crystal  symmetry  method  result
CaMgSn  P-62m  r²SCAN  Ca 3d partial density of states at the Fermi level per eV per Ca atom 0.003; Sn 5s partial density of states at the Fermi level per eV per Sn atom 0.00; Sn 5p partial density of states at the Fermi level per eV per Sn atom 0.009
CCu2Y6  P21/c  r²SCAN  ρλ figure of merit along the worst transport axis 46.1 ×10⁻¹⁶ Ω m²; spin polarization of the current -13 %
MnSc2Se4  C2/m  r²SCAN  heat of formation -1.66 eV/atom
CaInSb  I4/mmm  r2SCAN+rVV10  average Bader charge of Ca 1.39 e; average Bader charge of In 0.01 e; average Bader charge of Sb -1.40 e
CPSc4  C2/c  r²SCAN  density of states at the Fermi energy 0.56 per eV per atom
Ir3NiRh2  C2/c  r²SCAN  V_zz at the Ni nucleus 1.02 ×10²¹ V/m²; quadrupole asymmetry parameter for nickel 0.29; absolute value of eQV_zz/h at the nickel nucleus 4.00 MHz; frequency of the uppermost Ni NQR line 2.03 MHz; V_zz at the Rh nucleus 1.10 ×10²¹ V/m²; quadrupole asymmetry parameter for rhodium 0.34
Sr2BiGaSe5  Cmc21  r2SCAN+rVV10 shifted to the HSE06 gap  refractive index n along [100] at λ = 589 nm 3.19; b-axis refractive index at 589 nm 3.08; index of refraction along c at a wavelength of 589 nm 3.15
GeSSe3Zr  Cmc21  r2SCAN+rVV10 shifted to the HSE06 gap  refractive index n along [100] at λ = 589 nm 3.77; b-axis refractive index at 589 nm 3.04; index of refraction along c at a wavelength of 589 nm 3.49
FeSb2Tm6  P-62m  r2SCAN+rVV10  Tm 5d PDOS per atom integrated over occupied states 2.1; DOS-weighted average of E − E_F over occupied Tm 5d states -1.79 eV; Fe 3d PDOS per atom integrated over occupied states 6.7; DOS-weighted average of E − E_F over occupied Fe 3d states -2.44 eV; Sb 5s PDOS per atom integrated over occupied states 1.5; DOS-weighted average of E − E_F over occupied Sb 5s states -9.94 eV
Ir2Si3Zr3  Cmcm  r²SCAN  imaginary dielectric function ε_2 (interband only) at 3 eV 16; imaginary dielectric function ε_2 (interband only) at 5 eV 11
Sc2Se2Te  Immm  r2SCAN+rVV10  V_zz at the Se nucleus 1.68 ×10²¹ V/m²; quadrupole asymmetry parameter for selenium 0.26
La5Rh  C2/m  r²SCAN  elastic stiffness C44 6.6 GPa; elastic stiffness C55 17.9 GPa; elastic stiffness C66 16.4 GPa; elastic stiffness C15 -2.6 GPa; elastic stiffness C25 -6.5 GPa; elastic stiffness C35 4.7 GPa
AuGaPdZn  F-43m  r²SCAN  real part of the dielectric function at 633 nm -6.9; imaginary part of the dielectric function at 633 nm 3.2
Ce2N2H  P-3m1  r²SCAN  magnetization M 0.20 Bohr magnetons per atom
Ge2La5Rh  Pbam  r²SCAN  spontaneous magnetization 0.039 T; spin polarization at E_F -7 %
CaCl6Cs2Sn  Fm-3m  r2SCAN+rVV10  Ca–Cl nearest-neighbor distance 2.68 Å; Sn–Cl nearest-neighbor distance 2.78 Å; Cs–Cl nearest-neighbor distance 3.86 Å
Bi2CuO7S  C2/c  r²SCAN  effective mass of electrons 4.60 m_0
HfZn22  Fd-3m  r²SCAN  mean Bader atomic volume of hafnium 15.3 Å^3; mean Bader atomic volume of zinc 14.5 Å^3
Au3BaGa4  P4/mmm  r²SCAN  shear modulus of elasticity 22.9 GPa; modulus of elasticity 62.1 GPa; Poisson ratio (ν) 0.36; ρ 9.70 g/cc; bulk modulus B 72.7 GPa; A^U 0.84
Co3Sn2Se2  R-3m  r²SCAN  absorption cross section per particle volume (C_abs/V) for a small sphere immersed in water, 400 to 700 nm 10 μm²/μm³; absorption cross section per particle volume (C_abs/V) for a small sphere immersed in water, 700 to 1350 nm 4.3 μm²/μm³
FeIr4P3Y2  P-4m2  r²SCAN  plasma energy ħω_p 2.34 eV; rms band velocity at the Fermi level 3.98 ×10⁵ m/s; bulk resistivity × electron mean free path 38.5 ×10⁻¹⁶ Ω m²; lowest plasma frequency ω_p 0.69 eV; largest principal value of ω_p 2.82 eV; product of bulk resistivity and mean free path (ρ_0λ) along the optimal axis 26.9 ×10⁻¹⁶ Ω m²
AuNb5Ta4  P4/mmm  r²SCAN  absorption cross section per particle volume (C_abs/V) for a small sphere immersed in water, 400 to 700 nm 15 μm²/μm³; absorption cross section per particle volume (C_abs/V) for a small sphere immersed in water, 700 to 1350 nm 3.8 μm²/μm³
AgAlCl6Cs2  P-3m1  r2SCAN+rVV10 shifted to the HSE06 gap  direct absorption onset at α = 1 μm⁻¹ 6.23 eV; calculated onset–gap separation (E_onset − E_gap) 1.31 eV; direct absorption onset at α = 10 μm⁻¹ 6.71 eV; direct absorption coefficient at 589 nm 0.00 per μm; theoretical maximum power conversion efficiency of a 0.5 μm thick solar cell from direct absorption 0.0 %
AlPt3Ti2  Cmmm  r²SCAN  d ln μ/d ln V of the magnetic moment μ 4.14; bulk modulus B 197 GPa